* AlN (aluminum nitride), interstitial nickel (Ni(i)) diffusion, path: the lowest for long-range travel within one plane, charge +2: DFT-PBEsol (remark: the supercell may bias an open shell's anisotropy; not checked against measurements) minimum eigenvalue of ΔP_ij = P_ij(saddle) − ⟨P_ij(ground state)⟩, averaged over orientations, P being the elastic dipole tensor (positive for expansion) 2.1 eV, second-largest eigenvalue of the migration dipole tensor P_sad − ⟨P_gs⟩, ground state averaged over its orientations, positive sign for dilation 2.7 eV, largest principal value of the saddle-point elastic dipole tensor relative to the orientationally averaged ground-state dipole tensor (positive for lattice expansion) 15.5 eV
* H-H bond scission in adsorbed H2 to give 2 H* on Ru(0001) precovered by 5.9 I nm⁻², 1.02 nm² cell: r2SCAN+rVV10//rev-vdW-DF2 (remark: the same calculation in rev-vdW-DF2 missed its lab check on clean surfaces' barriers) E_a from the adsorbed reactant 0.08 eV, reverse activation energy relative to the separately adsorbed products 0.30 eV, transition-state energy relative to the gas-phase reactant -0.60 eV, change in apparent activation energy relative to the clean surface, both measured from the gas phase 0.07 eV
* O vacancy near the SiO2/Si0.75Ge0.25(001) interface, Si0.75Ge0.25 coherently strained to Si, 5.7 Å into the amorphous SiO2 from interface 1, total charge 0, reaction: Si-Si + H2 → Si-H + H-Si: r2SCAN+rVV10 (remark: one path at one site in one model; not checked against measurements) forward activation energy 1.69 eV, reverse energy barrier 3.35 eV, ΔE = E_final − E_initial -1.66 eV
* amorphous InGaZnO4 quenched at 270 K/ps, Zn atom (bonded to 4 O at 1.94 to 2.08 Å), defect-free, quenched sample 3: r2SCAN with semicore states (remark: such values missed their lab check; a learned potential made the glass) C_Q(⁶⁷Zn) 16.1 MHz
* Si0.5Ge0.5(100)-(2×1), with one H on each dimer atom, band of the antisymmetric deformation of CH3 bonded to Si (6 modes per cell) at the reacting site after the step Si-H* + SiMe3(NMe2) → Si-SiMe3* + HNMe2, 1.2 nm² cell: DFT-PBEsol (remark: not checked against measurements; one random arrangement of the alloy; the product may have lower forms; rough, from few k-points) total in-plane IR intensity per cell (both components added) 35 km/mol
* free pair of neutral molybdenum and barium atoms, lowest electronic state found, relative to the separate atoms: scalar-relativistic PBE0 (remark: not checked against measurements) V(r = 2.4 Å) 0.082 eV, V(r = 2.6 Å) -0.200 eV
* free-standing ZrO2 slab (parent phase: polar orthorhombic Pca21, orientation: (111), cation layers: 5), polar axis c, with 1 × (3 O replaced by 2 N) on each face per 46 Å² cell: r2SCAN+rVV10 (remark: the same calculation in HSE06 missed its lab check; it may have no barrier to the lower form; only metastable; the k-mesh can miss a band edge) ionisation energy I from bulk E_v at the surface with positive bound charge 7.19 eV, ionisation energy I from bulk E_v at the surface with negative bound charge 7.03 eV
* HfF + Cl⁺ + 2e⁻ channel in the electron ionization of gas-phase HfFCl: CCSD(T)//ωB97X-D3(BJ) (remark: not checked against measurements; spin-contaminated) thermochemical threshold E_th(0 K) 17.87 eV
* pristine Cu(111), reaction [C11H19O2]* + HfCp(NMe2)3 → NMe2* + [C11H19O2]Hf(C5H5)(NMe2)2* (HfCp(NMe2)3 = (cyclopentadienyl)tris(dimethylamido)hafnium) at a full inhibitor layer of 2,2,6,6-tetramethyl-3,5-heptanedione (enol) (bound by Hthd → C11H19O2* + ½ H2; 1.3 per nm²), 1.48 nm² cell: r2SCAN+rVV10 (remark: not checked against measurements; from a constrained structure, not a true saddle; the top may be a constrained point on the way into the layer) transition-state energy referenced to the reactants at infinite separation 0.72 eV, surface reaction barrier starting from the adsorbed state 1.69 eV
* a parallel bilayer of PtSe2 on ZrS2 midway between AbC AbC and AbC BcA stacking, sites lettered from the bottom, anions in capitals, strained to a common lattice: HSE06-D3(BJ) on r2SCAN+rVV10 geometries (remark: not checked against measurements; sensitive to the layer spacing, which this method didn't relax) energy difference ΔE from the AbC AbC configuration 44.46 meV per unit cell
* baddeleyite-type hafnium dioxide, manganese on the hafnium site (Mn(Hf)), charge -1, spin 2, about C1 symmetry, nucleus: O with 3 Hf at 2.08 to 2.18 Å and 1 Mn at 2.26 Å, 2.26 Å from the atom with the most spin: DFT-HSE06 principal component of A(¹⁷O) with the smallest absolute value -8.87 MHz, intermediate-magnitude principal value of the ¹⁷O hyperfine tensor -8.94 MHz, ¹⁷O HFC principal value A_ii (greatest in magnitude) -14.5 MHz, core contribution to the ¹⁷O Fermi contact term 1.13 MHz
* EtCpH adsorbed on Al/Co-terminated CoAl(110), EtCpH: 1-ethylcyclopentadiene: detailed balance with unit sticking on optB88-vdW//rev-vdW-DF2 (remark: the same calculation in rev-vdW-DF2 missed its lab check on binding energies) log10(k_d/s⁻¹) for desorption at 200 °C 0.0, log10(k_d/s⁻¹) for desorption at 300 °C 3.3, log10(k_d/s⁻¹) for desorption at 400 °C 5.7